Computed values

Cu2ZnGeTe2Se2 (C2)
functional: HSE06 hybrid DFT
calculated band gap: 0.75 eV

BaSrTa2O6 (No. 225)
functional: r2SCAN meta-GGA
volume: 13.4 Å³/atom

Hf3Zr6N (No. 36), (150) surface plane
functional: r2SCAN meta-GGA
work function: 3.23 eV

rhombohedral Th2Fe7
functional: r2SCAN meta-GGA
magnetic moment: 1.73 μB/atom
observed: Th2Fe7 (Ce2Ni7 type, P63/mmc): saturation moment per atom = 1.07 μB (0 K)

Ba3GeO5 (No. 140)
functional: r²SCAN+rVV10
bulk modulus: 82 GPa

La3Rh2B2N3 (I4/mmm)
functional: r2SCAN meta-GGA
density: 7.61 g/cm³
energy above competing phases: -5 meV/atom
cohesive energy: 6.25 eV/atom
states at Fermi level: 0.20 per eV per atom

FeCu3Si8P12 (No. 1)
functional: r2SCAN meta-GGA
density: 3.26 g/cm³
energy above competing phases: 34 meV/atom
cohesive energy: 4.18 eV/atom

Sc2GaTe (No. 194), (10-10) surface plane
functional: r²SCAN+rVV10
work function: 3.30 eV

delta-dinickel silicide
functional: r2SCAN meta-GGA
spin polarisation of the current, negative for the minority spin: 0.00 %
lowest plasma frequency of any direction: 4.16 eV
highest plasma frequency of any direction: 4.50 eV
resistivity times mean free path: 11.6 10⁻¹⁶ Ω m²
resistivity times mean free path, along the best axis: 10.5 10⁻¹⁶ Ω m²
resistivity times mean free path, along the worst axis: 12.9 10⁻¹⁶ Ω m²

Ho2RuIr3 (No. 194)
functional: r2SCAN meta-GGA
formation energy: -0.80 eV/atom

gallium niobate (No. 12)
functional: G₀W₀@r²SCAN, before the exciton
calculated band gap by G0W0, before the exciton: 5.72 eV

La3Nb8O24 (No. 12)
functional: r²SCAN+rVV10
magnetic moment: 0.00 μB/atom

Ni32GaB23 (No. 6), without spin polarization
functional: r2SCAN meta-GGA
formation energy: -0.27 eV/atom

Ca7CdNb16O32 (Cm)
functional: r2SCAN meta-GGA
electronic permittivity by r2SCAN: 8.08

ScTi3N4 (No. 221)
functional: r²SCAN+rVV10
shear modulus: 198 GPa
Young's modulus: 480 GPa

LaNi6Si4 (P-6m2), (10-10) surface, no spin
functional: r2SCAN meta-GGA
surface energy: 1.75 J/m2